{"compound": "Co4TiV", "space_group": "F-43m, #216", "method": "MACE-MPA-0 (machine-learned potential)", "Hill-averaged shear modulus G_H [GPa]": 61.09, "E_Hill [GPa]": 163.4, "single-crystal elastic constant C11 [GPa]": 229.0, "single-crystal elastic constant C12 [GPa]": 136.8, "single-crystal elastic constant C44 [GPa]": 73.77, "Poisson's ratio (Hill)": 0.338}
{"compound": "C26H12Se8", "space_group": "P-1", "method": "r²SCAN+D3(BJ)", "Hill-averaged shear modulus G_H [GPa]": 5.09, "E_Hill [GPa]": 13.42, "Poisson's ratio (Hill)": 0.319}
{"compound": "CoNbPtRu", "space_group": "Pmmm, #47", "method": "PET-OMat-S (machine-learned potential)", "Hill-averaged shear modulus G_H [GPa]": 137.2, "E_Hill [GPa]": 343.3, "Poisson's ratio (Hill)": 0.252, "v_L (polycrystal) [km/s]": 5.642, "polycrystalline transverse sound velocity [km/s]": 3.251, "elastic-constant Debye temperature T_D [K]": 442.4}
{"compound": "CrPt7", "space_group": "I4/mmm, #139", "method": "MACE-MPA-0 (machine-learned potential)", "Hill-averaged shear modulus G_H [GPa]": 78.75, "E_Hill [GPa]": 213.8, "single-crystal elastic constant C11 [GPa]": 328.5, "single-crystal elastic constant C12 [GPa]": 219.0, "single-crystal elastic constant C13 [GPa]": 207.4, "single-crystal elastic constant C33 [GPa]": 329.1}
{"compound": "C12H8N2O4", "space_group": "P-1, #2", "method": "rVV10", "Hill-averaged shear modulus G_H [GPa]": 14.14, "E_Hill [GPa]": 36.57, "Poisson's ratio (Hill)": 0.293}
{"compound": "AuPd2PtZn", "space_group": "Cmcm, #63", "method": "PET-OMat-S (machine-learned potential)", "Hill-averaged shear modulus G_H [GPa]": 44.49, "E_Hill [GPa]": 122.2, "Poisson's ratio (Hill)": 0.373, "v_L (polycrystal) [km/s]": 3.910, "polycrystalline transverse sound velocity [km/s]": 1.760, "elastic-constant Debye temperature T_D [K]": 237.0}
{"compound": "Ca3CdO4", "space_group": "R-3m, #166", "method": "SevenNet-0 (machine-learned potential)", "Hill-averaged shear modulus G_H [GPa]": 57.36, "E_Hill [GPa]": 146.6, "single-crystal elastic constant C11 [GPa]": 195.4, "single-crystal elastic constant C12 [GPa]": 73.00, "single-crystal elastic constant C13 [GPa]": 66.39, "single-crystal elastic constant C33 [GPa]": 188.6}
{"compound": "Al4C6Nb3", "space_group": "R-3m, #166", "method": "SevenNet-l3i5 (machine-learned potential)", "Hill-averaged shear modulus G_H [GPa]": 115.7, "E_Hill [GPa]": 291.6, "single-crystal elastic constant C11 [GPa]": 355.5, "single-crystal elastic constant C12 [GPa]": 152.0, "single-crystal elastic constant C13 [GPa]": 107.1, "single-crystal elastic constant C33 [GPa]": 380.6}
{"compound": "chromium diarsenide", "space_group": "Pnn2, #34", "method": "MACE-MPA-0+D3(BJ) (machine-learned potential)", "remark": "doubtful: it relaxed to a cell whose proportions differ from the given one's by over 8%", "Hill-averaged shear modulus G_H [GPa]": 70.61, "E_Hill [GPa]": 176.1, "Poisson's ratio (Hill)": 0.247, "v_L (polycrystal) [km/s]": 5.530, "polycrystalline transverse sound velocity [km/s]": 3.206, "elastic-constant Debye temperature T_D [K]": 418.1}
{"compound": "ZrCo2P2", "space_group": "I4/mmm", "method": "MACE-MPA-0 (machine-learned potential)", "Hill-averaged shear modulus G_H [GPa]": 79.00, "E_Hill [GPa]": 209.4, "single-crystal elastic constant C11 [GPa]": 335.1, "single-crystal elastic constant C12 [GPa]": 98.18, "single-crystal elastic constant C13 [GPa]": 150.2, "single-crystal elastic constant C33 [GPa]": 341.2}
{"compound": "O5Sc2Sr2", "space_group": "P4/mmm, #123", "method": "SevenNet-l3i5+D3(BJ) (machine-learned potential)", "Hill-averaged shear modulus G_H [GPa]": 33.06, "E_Hill [GPa]": 90.66, "single-crystal elastic constant C11 [GPa]": 162.8, "single-crystal elastic constant C12 [GPa]": 154.3, "single-crystal elastic constant C13 [GPa]": 66.28, "single-crystal elastic constant C33 [GPa]": 171.8}
{"compound": "CdCs4MgSn2", "space_group": "Cm, #8", "method": "PET-OMAD-S (machine-learned potential)", "Hill-averaged shear modulus G_H [GPa]": 4.98, "E_Hill [GPa]": 13.00, "highest phonon frequency at q = 0 for the cell used in the calculation [cm⁻¹]": 300.3, "total energy with respect to the C2/m configuration with 100% unlike-atom pairs [meV/atom]": 0.823, "Poisson's ratio (Hill)": 0.305, "v_L (polycrystal) [km/s]": 2.041}
{"compound": "PtCuPO2", "space_group": "Cmc21", "method": "MACE-MPA-0 (machine-learned potential)", "Hill-averaged shear modulus G_H [GPa]": 18.88, "E_Hill [GPa]": 51.59, "Poisson's ratio (Hill)": 0.367, "v_L (polycrystal) [km/s]": 3.456, "polycrystalline transverse sound velocity [km/s]": 1.586, "elastic-constant Debye temperature T_D [K]": 219.6}
{"compound": "Ag2Cl6KP", "space_group": "R3, #146", "method": "SevenNet-0+D3(BJ) (machine-learned potential)", "remark": "doubtful: it relaxed to a cell whose proportions differ from the given one's by over 8%", "Hill-averaged shear modulus G_H [GPa]": 1.63, "E_Hill [GPa]": 4.60, "single-crystal elastic constant C11 [GPa]": 13.70, "single-crystal elastic constant C12 [GPa]": 8.58, "single-crystal elastic constant C13 [GPa]": 5.48, "single-crystal elastic constant C33 [GPa]": 11.49}
{"compound": "FeNi9Zn2", "space_group": "P4/mmm", "method": "PET-OMat-S (machine-learned potential)", "Hill-averaged shear modulus G_H [GPa]": 79.76, "E_Hill [GPa]": 207.9, "single-crystal elastic constant C11 [GPa]": 237.7, "single-crystal elastic constant C12 [GPa]": 144.3, "single-crystal elastic constant C13 [GPa]": 147.6, "single-crystal elastic constant C33 [GPa]": 233.7}
{"compound": "CrF6In", "space_group": "R-3, #148", "method": "MACE-MPA-0 (machine-learned potential)", "Hill-averaged shear modulus G_H [GPa]": 30.23, "E_Hill [GPa]": 67.16, "single-crystal elastic constant C11 [GPa]": 63.01, "single-crystal elastic constant C12 [GPa]": -12.38, "single-crystal elastic constant C13 [GPa]": 24.22, "single-crystal elastic constant C33 [GPa]": 91.69}
{"compound": "C2H6P10S2", "space_group": "P-1, #2", "method": "rVV10", "Hill-averaged shear modulus G_H [GPa]": 14.08, "E_Hill [GPa]": 36.33, "Poisson's ratio (Hill)": 0.290, "DOS near E_F (about ±0.4 eV) [states/eV per atom]": 0.110}
{"compound": "copper tantalum selenide", "space_group": "I-42m, #121", "method": "PET-OMat-S (machine-learned potential)", "Hill-averaged shear modulus G_H [GPa]": 16.86, "E_Hill [GPa]": 46.53, "single-crystal elastic constant C11 [GPa]": 80.40, "single-crystal elastic constant C12 [GPa]": 57.30, "single-crystal elastic constant C13 [GPa]": 56.82, "single-crystal elastic constant C33 [GPa]": 80.31}
{"compound": "Fe3Pt2Pd5", "space_group": "P4/mmm", "method": "SevenNet-l3i5 (machine-learned potential)", "Hill-averaged shear modulus G_H [GPa]": 63.38, "E_Hill [GPa]": 171.4, "single-crystal elastic constant C11 [GPa]": 358.6, "single-crystal elastic constant C12 [GPa]": 69.93, "single-crystal elastic constant C13 [GPa]": 152.8, "single-crystal elastic constant C33 [GPa]": 267.9}
{"compound": "HfIrPd", "space_group": "Cmcm, #63", "method": "SevenNet-0 (machine-learned potential)", "remark": "doubtful: it relaxed to a cell whose proportions differ from the given one's by over 8%", "Hill-averaged shear modulus G_H [GPa]": 22.03, "E_Hill [GPa]": 63.53, "Poisson's ratio (Hill)": 0.442, "v_L (polycrystal) [km/s]": 3.678, "polycrystalline transverse sound velocity [km/s]": 1.186, "elastic-constant Debye temperature T_D [K]": 156.8}
{"compound": "CaP4", "space_group": "P2_1/c, #14", "method": "PET-OMAD-S+D3(BJ) (machine-learned potential)", "Hill-averaged shear modulus G_H [GPa]": 21.75, "E_Hill [GPa]": 57.44, "Poisson's ratio (Hill)": 0.320, "v_L (polycrystal) [km/s]": 5.701, "polycrystalline transverse sound velocity [km/s]": 2.931, "elastic-constant Debye temperature T_D [K]": 351.4}
{"compound": "Hg4S4SeZn", "space_group": "R3m, #160", "method": "SevenNet-0 (machine-learned potential)", "Hill-averaged shear modulus G_H [GPa]": 12.41, "E_Hill [GPa]": 34.27, "single-crystal elastic constant C11 [GPa]": 67.12, "single-crystal elastic constant C12 [GPa]": 39.39, "single-crystal elastic constant C13 [GPa]": 34.16, "single-crystal elastic constant C33 [GPa]": 81.42}
{"compound": "ScIn3N4", "space_group": "P-43m", "method": "r2SCAN meta-GGA", "Hill-averaged shear modulus G_H [GPa]": 50.91, "E_Hill [GPa]": 136.4, "single-crystal elastic constant C11 [GPa]": 178.2, "single-crystal elastic constant C12 [GPa]": 123.2, "single-crystal elastic constant C44 [GPa]": 76.83}
{"compound": "AsIn7N3P3", "space_group": "Imm2, #44", "method": "PET-OMAD-S (machine-learned potential)", "Hill-averaged shear modulus G_H [GPa]": 33.68, "E_Hill [GPa]": 89.24, "Poisson's ratio (Hill)": 0.325, "empirical-model Hv [GPa]": 5.086, "v_L (polycrystal) [km/s]": 4.761, "polycrystalline transverse sound velocity [km/s]": 2.426}